Computed values

Within r2SCAN+SOC, Ti4MoIr3 (space group I4/mmm) (remark: doubtful: it includes the strain energy of another functional's geometry) is found to have a formation energy of -0.87 eV per atom.
Within AM05, ordered Ba₀.₅Sr₁.₅RhH₅ (space group Pmm2) (remark: doubtful: it includes the strain energy of another functional's geometry) is found to have an energy of mixing from Sr2RhH5 and Ba2RhH5 in the I4mm structure of 6.950 meV/atom.
Within HSEsol, a (100) slab of barium zinc oxysulfide (BaZnOS) (space group Pca2₁) (6.2-Å-thick slab) (remark: doubtful: differences from other cells or methods may come from unequal k-meshes, smearings or other settings) is found to have a computed smallest direct gap of 3.290 eV.
Cu₂SiS₃(100) surface (space group Imm2) (10.9-Å-thick slab) was studied in r2SCAN+D4, where its electron affinity equals 4.70 eV.
Within rMS-RPBEl, Y₂Cr₂C₃(010) surface (space group C2/m) (6.7-Å-thick slab) (remark: doubtful: it includes the strain energy of another functional's geometry) is found to have a surface energy of 1.96 J/m².
Within HSE06, Si_Ga (site 5 of 6) in ordered In₀.₂₅Ga₀.₇₅P₀.₈₇₅As₀.₁₂₅ (space group R3m) (substitution level 1/18) (remark: doubtful: it includes the strain energy of another functional's geometry) is found to have a substitution energy of 1.78 eV.
Sn substituting for Ga in GaAl3P3Sb (space group P3m1) (1 in 4) was studied in LDA, where its computed gap between filled and empty levels equals 0.000 eV.
SrPtH₄ (space group Immm) was studied in vdW-DF3-opt1, where its formation energy equals -0.59 eV per atom.
Sc_Ti (next to 7 Co and 7 Ti) in Ti₄Co₃ (space group R-3) (substitution level 1/16) was studied in r2SCAN, where its density of states within about 0.4 eV of the Fermi level equals 0.756 states/eV per atom, its spin polarisation near the Fermi level equals 36.75 %, its net spin moment of the cell equals 14.22 μB and its largest spin moment on one atom equals 1.337 μB.
P_Sb (site 1 of 2) in Zr₂TiNi₄Sb₄ (space group I-42m) (substitution level 1/12) was studied in r2SCAN, where its lattice constant a equals 5.988 Å, its lattice constant c equals 11.78 Å, its mean distance from the doped site to its 4 nearest neighbours equals 2.452 Å and its change in volume per atom equals -1.697 %.
Fr₃As(0001) surface (space group P6₃/mmc) (5.7-Å-thick slab) was studied in r2SCAN, where its ionization potential equals 1.76 eV.
Neutral Sᵢ in ScPd₅S (space group P4/mmm) (supercell size: 28 atoms, reference: pure elements) was studied in rev-vdW-DF2 (remark: doubtful: it includes the strain energy of another functional's geometry), where its formation energy equals 1.20 eV.